First-principles data

elemental silicon (Si), vacancy next to an interstitial F atom, charge -1, spin 1, about C3v symmetry, nucleus: Si with 3 Si at 2.33 to 2.36 Å, with the most spin, mean of 3 alike / DD-PBE0 on HSE06 geometries (remark: the isotropic part lacks core polarization) / isotropic ²⁹Si hyperfine coupling a: -213 MHz / axial ²⁹Si hyperfine coupling b (A∥ = a + 2b): -17.6 MHz
isolated neutral Li–Kr atom pair, lowest electronic state found, relative to the separate atoms / scalar-relativistic ωB97M-V (remark: not checked against measurements) / interaction energy (2.4 Å apart): 0.321 eV / interaction energy (2.6 Å apart): 0.219 eV / interaction energy (2.8 Å apart): 0.157 eV / interaction energy (3 Å apart): 0.115 eV / interaction energy (3.25 Å apart): 0.079 eV